Calculated properties

harmonic transition-state theory on optB88-vdW//rev-vdW-DF2 gives the surface reaction CH$_{3}$CH$_{2}$OH(ads) → CH$_{3}$CH$_{2}$O(ads) + H(ads) on Ru(0001) precovered with 1.9 ethylcyclopentadienyl groups per nm² (in-plane cell area 1.59 nm²) (remark: the same calculation in rev-vdW-DF2 missed its lab check on clean surfaces' barriers; any barrier to entering the layer is left out) a log10 of the reactive sticking coefficient at 300 °C, neglecting site blocking by the layer of -1.2.
r2SCAN gives an O atom (bonded to 2 In and 2 Ga; 3.09 Å from the defect) at an O vacancy holding one H (charge +1; as H on metal; the missing O was bonded to 3 In and 1 Zn; nearest metals In at 2.1 Å, In at 2.3 Å, In at 2.4 Å, Zn at 2.4 Å and Zn at 3.0 Å) in amorphous InGaZnO$_{4}$ (remark: such values missed their lab check; a learned potential made the glass; the sign means little, as η is near 1) a ¹⁷O QCC (C_Q) of 1.88 MHz and a η$_{Q}$ of 0.92.
r²SCAN+rVV10 on rev-vdW-DF2 geometries gives an ordered monolayer of the aminosilane C10H16F9NSi (O-H* + R-SiMe2(NMe2) → O-SiMe2R* + HNMe2, R = 1H,1H,2H,2H-perfluorohexyl) on OH-terminated α-cristobalite SiO$_{2}$(101) (single silanols, 4.9 nm⁻²) (2-molecule cell, 2.45 molecules/nm²) (remark: this kind of calculation missed its lab check; such changes were mostly too negative) a coating-induced vacuum level shift without band bending of 0.19 eV.
DD-r²SCAN predicts that Tc on Hf's site in monoclinic HfO2 (space group P21/c) (net spin 0 μB at charge +3 and 1 μB at charge +2) (remark: the host also self-traps holes; such values missed their lab check) has a vertical photoionization energy for hole emission from charge state +3 of 1.64 eV.
r²SCAN on HSE06 geometries gives the vacancy-H pair (V$_{\mathrm{O}}$–H$_{\mathrm{i}}$) in hafnon (hafnium silicate) (charge 0, spin 1/2, about Cs symmetry, nucleus: Si with 4 O at 1.62 to 1.63 Å, 3.6 Å from the atom with the most spin) (remark: this charge is never the stable one) a Voronoi spin population of the atom of 0.010 electrons.
ωB97M-V/SMD//B3LYP-D4 gives the third transition state in the aqueous cleavage of the Si-H bond of Si(OH)F2-H by HF2⁻ (3 further explicit waters, etchant at 1 mol/L, associative path; at this point: Si-H breaks and H transfer) a Wiberg bond order between the central Si and the leaving H of 0.37, an IAO net charge q(Si) of the central atom of 1.90 e and an IAO partial charge of the leaving hydrogen atom of -0.27 e.
r2SCAN predicts that a (100) slab of RuSi (ruthenium monosilicide) (space group Pm$\bar{3}$m) (17.5 Å slab cleaved between layers 1.46 Å apart to expose Ru and Si on opposite faces, positions optimized in the 1×1 cell, ruthenium lying 1.49 Å below the highest atom of the silicon face) (remark: r2SCAN probably overstates the clean faces' magnetism) has an out-of-plane displacement Δz from the bulk site (positive outward) of -0.01 angstrom, an in-plane shift Δr$_{∥}$ from the bulk lattice site of 0.00 angstrom, a partial charge from Bader analysis of -0.88 e and a minimum Ru-Si distance of 2.505 angstrom.
DD-r²SCAN predicts that Ga-site Ni in monoclinic gallium(III) oxide (Ga site surrounded by 6 O atoms averaging 2.00 Å away, m$_{tot}$(q = 0) = 1 μB, m$_{tot}$(q = -1) = 2 μB) has a transition level ε(-/0) measured from the VBM of 2.02 eV and a transition level ε(-/0) measured down from the CBM of 3.52 eV.
r²SCAN+rVV10 predicts that tetrakis(ethylmethylamido)hafnium adsorbed on a full inhibitor layer of 3-hexyne (bound by hexyne → C6H9* + ½ H2; 2.7 per nm²) on Cu (111), bare (A = 1.48 nm² per cell) has a closest approach of the molecule's N to any inhibitor H atom of 2.61 angstrom, a vertical position of the precursor's Hf atom relative to the topmost non-hydrogen atom of the unperturbed layer, positive above of 3.1 angstrom and a Bader charge of the adsorbate of 0.01 e.
r²SCAN+rVV10 predicts that a vacuum-separated Hf$_{0.5}$Zr$_{0.5}$O$_{2}$ (101) slab containing 8 cation planes and constructed from the non-centrosymmetric orthorhombic structure (space group Pca2_1) (c as the polar axis, Hf and Zr alternating plane by plane, 37 Å² slab cell carrying 1 added F⁻ on its positive face and the same number of added H⁺ on its negative face) (remark: not checked against measurements; sensitive to the arrangement of H) has an electron potential energy in vacuum outside the positive polar surface minus that outside the negative one of 0.84 eV and an ionization potential change ΔI compared with the bare slab (bulk valence band top to vacuum level, both faces averaged) of -0.09 eV.
CCSD(T)//ωB97X-D3(BJ) gives the gas-phase electron-impact dissociative ionization BiI + e⁻ → Bi⁺ + I + 2e⁻ (remark: not checked against measurements; an atom's spin-orbit lowering may be too small) a 0 K thermochemical threshold energy of 9.23 eV.
r²SCAN+rVV10 gives polar orthorhombic (Pca21) ZrO2 with Pb on 6.25% of the cation sites and compensating vacancies on 3.12% of the O sites (stress-free, one quasi-random Zr30Pb2O62 cell) (remark: not checked against measurements) a B$_{VRH}$ of 182 GPa and a shear modulus (Voigt–Reuss–Hill average) of 96 GPa.
transition-state theory on RPBE//r²SCAN+rVV10 predicts that the reaction Cl* + H* → HCl (ligand's removal by adsorbed hydrogen; following HCl → Cl* + H*) on bare Ir(111) (1.02 nm² cell) (remark: not checked against measurements; the products lie above the transition state) has a log10 of the rate coefficient for crossing the barrier, in s⁻¹, at 100 °C of 1.9, a log10 of the rate coefficient for crossing the barrier, in s⁻¹, at 200 °C of 4.4, a log10 of the rate coefficient for crossing the barrier, in s⁻¹, at 300 °C of 6.0 and a log10 of the rate coefficient for crossing the barrier, in s⁻¹, at 400 °C of 7.1.
ωB97M-V/SMD//B3LYP-D4 gives the aqueous ZrF$_{3}$-OZr(OH)$_{3}$ + OH⁻ reaction (Zr–O cleavage, ZrO$_{2}$ cluster model) (reactants plus 3 explicit H2O, etchant conc. 1 M, hydrolysis route) (remark: this method missed its lab check; includes the metal's uptake of water; the metal may hold too few waters; forms with a further bridge, which can be much lower, were left out) an electronic energy of the pre-reaction complex with respect to the separated reactants of -227.8 kJ mol⁻¹, a transition-state electronic energy for Zr–O bond cleavage relative to separated reactants of -164.7 kJ mol⁻¹ and an electronic energy ΔE of the product complex referenced to the free reactants of -199.0 kJ mol⁻¹.
PBE0-D3(BJ)//ωB97X-D3(BJ) predicts that the gas-phase dissociation TeH(NMe2) → TeH + NMe2 (remark: not checked against measurements) has a bond cleavage energy at 0 K of 1.59 eV.
RPBE predicts that Sc on Ni's site in NiSi2 (space group Fm-3m) (remark: not checked against measurements) has a relaxation volume of 21.9 Å^3, a rate of change of formation energy with (001) in-plane biaxial tensile strain of -109 meV/% and a strain coefficient of the formation energy for uniaxial stress along [100], tension positive of -32 meV/%.
harmonic transition-state theory on RPBE//rev-vdW-DF2 predicts that Al(CH$_{3}$CH(CH$_{2}$)CH$_{3}$)Cl(ad) dissociation to AlCl(ad) + CH$_{3}$CH(CH$_{2}$)CH$_{3}$(ad) over RuAl(100) with Al termination has a log10(k$_{1}$/s⁻¹), forward step, T = 200 °C of 3.7, a log10(k$_{1}$/s⁻¹), forward step, T = 300 °C of 5.3, a log10(k$_{1}$/s⁻¹), forward step, T = 400 °C of 6.4 and a log10 k$_{b}$ (s⁻¹ per site, unit coverages) at 300 °C of 7.0.
r²SCAN+rVV10//rev-vdW-DF2 gives the reaction MoH2Cp2* + H* → MoHCp2* + H2* on Mo(111) (remark: the same calculation in rev-vdW-DF2 missed its lab check; the barrier may be far too high, as the path may not begin at the reactant's lowest pose) an E$_{TS}$ − E$_{IS}$, with the reactants adsorbed separately as the initial state of 1.56 eV.
r2SCAN predicts that a germanium dangling bond back-bonded to three oxygen atoms near the interface of GeO$_{2}$ with Ge(111) (5.9 Å into the amorphous GeO2 from interface 2, total charge 0, reaction: Ge• + H2 → Ge-H + H) (remark: one path at one site in one model; not checked against measurements) has an energy of the reaction-path starting point relative to the neutral dangling bond and H$_{2}$ at infinite separation of -0.02 eV, a transition-state energy, E$_{TS}$, with the bare neutral dangling bond and H$_{2}$ in the gas phase as the energy zero of 1.04 eV, a FS energy referenced to the separated reactants, neutral dangling bond and gas-phase H$_{2}$ of 0.98 eV and a ΔE(∞), reactants and products each at infinite separation of 1.05 eV.
r²SCAN-D4//ωB97X-D3(BJ) predicts that the gas-phase dissociative electron attachment e⁻ + Zr(OMe)3 → Zr(OMe)2 + OCH3⁻ (remark: not checked against measurements; a ground state's spin is unsure) has a 0 K thermochemical threshold energy of 3.65 eV.
HSE06 on r²SCAN geometries predicts that F interstitial at the C-core 90° basal Shockley partial dislocation in SiC (silicon carbide) (space group P6$_{3}$mc) (4H polytype, Burgers vector 1/3⟨1-100⟩, line along ⟨11-20⟩, glide plane (0001), core structure: glide set, with the single-period reconstruction, one defect per 12.3 Å of line) (remark: not checked against measurements) has a stable q (core site, E$_{F}$ − E$_{V}$ = E$_{g}$/2) of 2 e, a most stable charge state in the bulk with the Fermi level at mid-gap of -1 e, an ε(+3/+2) − E$_{VBM}$,bulk at the core of 1.14 eV, an ε(+2/+1) − E$_{VBM}$,bulk at the core of 1.69 eV, an ε(+1/-1) − E$_{VBM}$,bulk at the core of 2.02 eV and a +1/-1 charge-state transition energy in the bulk crystal, away from the dislocation, referenced to the bulk valence band edge of 0.96 eV.
r2SCAN gives tetragonal (P42/nmc) Hf0.5Zr0.5O2 with Ca on 3.12% of the cation sites, compensating vacancies on 1.56% of the O sites and uncompensated vacancies on 1.56% of the O sites (stress-free, one quasi-random Zr16Hf15CaO62 cell) (remark: the same calculation in r2SCAN+rVV10 missed its lab check) an energy relative to the polar orthorhombic Pca2_1 phase of 33.9 meV per formula unit.
PBEsol gives anatase TiO$_{2}$ co-doped with 4 Mg and 8 Ta on Ti sites per 12 formula units (lowest-energy configuration in the search, zero-stress geometry, symmetry P$\bar{1}$) (remark: not checked against measurements) a lowest zone-center optical phonon frequency of the 36-atom cell without LO-TO splitting of 62 cm^-1 and a frequency of the highest zone-center optical mode (36 atoms per cell, no LO/TO splitting) of 911 cm^-1.
HSE06-D3(BJ)//r²SCAN+rVV10 predicts that the reaction O-AlMe2* + O → O-AlMe(CH2)* + OH (hydrogen abstraction by a radical; following O-H* + AlMe3 → O-AlMe2* + CH4; the grafted Al is bonded to one O and one OH of the surface) on hydroxylated α-Al2O3(0001), with 15.3 bridging OH per nm² (1.37 nm² cell) (remark: not checked against measurements; no saddle was found) has an overall activation energy, largest rise from any state to a later one, with desorption included of 0.41 eV.
ωB97X-D3(BJ) gives the transition state of the gas-phase protolysis RuCl4 + CH3OH → Ru(CH3O)Cl3 + HCl (singlet path) a magnitude of ν$_{imag}$ of 994 cm^-1 and a Hirshfeld fragment charge (first reactant) of -0.16 e.
scalar-relativistic r²SCAN predicts that a neutral Al atom interacting with a neutral Tc atom in vacuum (lowest state found, a positive value means Tc is the positive end of the dipole) has a μ(R = 0.5 Å) of 4.61 D, a μ(R = 0.6 Å) of 5.13 D, a μ(R = 0.7 Å) of 3.23 D, a μ(R = 0.8 Å) of 1.94 D, a μ(R = 0.9 Å) of 0.88 D and a μ(R = 1 Å) of 0.74 D.
transition-state theory on optB88-vdW//r²SCAN+rVV10 gives HfI4 adsorbed on a full inhibitor layer of ethanol (bound by EtOH → C2H5O* + ½ H2; 6.7 per nm²), less one molecule per cell, on W (110), bare (A = 1.48 nm² per cell) (remark: not checked against measurements; the reference layer relaxed to a lower form; with estimated vibrations) a log10 of the rate coefficient for molecular desorption in s⁻¹ at 150 °C of 11.5 and a log10 of the rate coefficient for molecular desorption in s⁻¹ at 250 °C of 12.7.
PBEsol ΔSCF on r²SCAN+rVV10 geometries predicts that a surface Zn atom (bonded to 2 O and 2 F; 1.2 Å below the surface's top heavy atom; one of 4 alike) of fluorinated wurtzite ZnO(10-10), with 11.9 F per nm² (remark: its lab check passed, but had no case like this; the surface is metastable, as it has a lower form; its calibration, in a metal, may not carry over) has a Zn 2p3/2 BE (vs. E$_{vac}$, one-point calibration to experiment) of 1027.96 eV.
HSE06 gives the C-C pair (C$_{\mathrm{Si}}$–C$_{\mathrm{i}}$) in silicon-I (charge 0, spin 1, about D2d symmetry, nucleus: Si with 4 Si at 2.34 to 2.36 Å, 3.95 Å from the atom with the most spin, mean of 4 alike) (remark: the isotropic part lacks core polarization) a ²⁹Si Fermi contact term of 1.37 MHz and an anisotropic part b of the silicon-29 hyperfine interaction (where A∥ = a + 2b) of -0.16 MHz.
rev-vdW-DF2 predicts that the reaction SiH2F2* → SiHF2* + H* on Si-terminated NbSi2(10-12) (remark: not checked against measurements) has a reaction energy at infinite separation of the adsorbed species of -0.30 eV.
PBE0-D3(BJ)//ωB97X-D3(BJ) predicts that electron ionization of gaseous Ni(CO)$_{2}$(PF$_{3}$) with neutral loss of Ni(CO)(PF$_{3}$) to leave CO⁺ and 2 free electrons (remark: not checked against measurements) has a 0 K thermochemical threshold energy of 15.59 eV.
PBE0-D3(BJ)//ωB97X-D3(BJ) gives F-atom loss on electron ionization of gaseous IrO$_{2}$F (products: IrO$_{2}$⁺ + F + 2 e⁻) (remark: not checked against measurements) a 0 K thermochemical threshold energy of 14.57 eV.